DFT results

Be1 Te2 Zn1 (No. 122), temperature: 300
functional: r²SCAN+rVV10
lattice thermal conductivity along c at 300 K by the Boltzmann equation in r2SCAN: 15.85 W/(m K)

Cs1 K1 Se3 (No. 36)
functional: DD-RSH-CAM with spin-orbit coupling
calculated band gap: 2.41 eV

tetradymite-type Bi2TeSe2
functional: HSE06, on the structure from r²SCAN+rVV10, of the electrons alone, at long wavelengths
birefringence in HSE06: 1.039
refractive index in HSE06: 4.233

AgZnGaSe3 (Cm)
functional: Boltzmann equation in r²SCAN
share of the lattice thermal conductivity that is tunnelling between modes at 300 K by the Boltzmann equation in r2SCAN: 4.54 %
ratio of the best direction's lattice thermal conductivity to the worst's at 300 K by the Boltzmann equation in r2SCAN: 1.43
lattice thermal conductivity in its worst direction at 300 K by the Boltzmann equation in r2SCAN: 1.88 W/(m K)
mean width of the phonons, as a share of their frequency, at 300 K by the Boltzmann equation in r2SCAN: 3.09 %
mean lattice thermal conductivity at 300 K by the Boltzmann equation in r2SCAN: 2.17 W/(m K)

Ni1 Sn2 Y3(201) (No. 62)
functional: r²SCAN+rVV10
work function: 3.80 eV

Ga4 In2 O9 (No. 165)
functional: r2SCAN
density: 6.80 g/cm³
energy above competing phases: 51 meV/atom
cohesive energy: 4.74 eV/atom

Ca2 N1 Tl2 (No. 164), spin-orbit: if heavy
functional: the Boltzmann equation for a metal (on r²SCAN's electron-phonon coupling, with PBEsol's spin-orbit correction)
phonon-limited resistivity at 300 K in r2SCAN, with any correction for spin-orbit coupling: 108.78 μΩ cm
phonon-limited resistivity at 300 K along the best direction in r2SCAN, with any correction for spin-orbit coupling: 72.57 μΩ cm
ratio of the highest to the lowest resistivity by direction in r2SCAN, with any correction for spin-orbit coupling: 626.66
mean free path of electrons at 300 K in r2SCAN, with any correction for spin-orbit coupling: 5.3 nm
Drude lifetime of the electrons at 300 K in r2SCAN, with any correction for spin-orbit coupling: 8.2 fs
resistivity at 300 K of a square wire 8 nm wide in r2SCAN, with any correction for spin-orbit coupling: 95.0 μΩ cm

Sn2 Ti5(001) (No. 12)
functional: PBEsol
work function: 3.31 eV

Bi2 O1 Te2 (No. 129)
functional: HSE06+D3
calculated band gap: 0.84 eV

Cu1 K1 S4 Y2 (No. 63)
functional: r2SCAN
net magnetic moment: 0.00 μB per atom

Cu1 Li1 Te3 Zr1 (No. 12)
functional: B3LYP
calculated band gap: 1.39 eV

BaSnS2 (P21/c)
functional: r2SCAN
bulk modulus: 30 GPa

Te5 Tl1 Y5 (No. 12)
functional: r2SCAN
formation energy: -1.46 eV per atom

Zn(N3)2 (C2)
functional: r²SCAN+rVV10
density: 2.62 g/cm³
energy above competing phases: 405 meV/atom
cohesive energy: 4.00 eV/atom

Al4Te2Se3 (C2/m)
functional: r²SCAN+rVV10
volume: 22.5 Å³ per atom

Fe2C (Pnnm)
functional: r²SCAN+rVV10
density: 7.29 g/cm³
energy above competing phases: 182 meV/atom
cohesive energy: 5.67 eV/atom
states at Fermi level: 0.54 per eV per atom
expt.: Fe2C (phase not stated): density 7.185 g/cm³ (X-ray)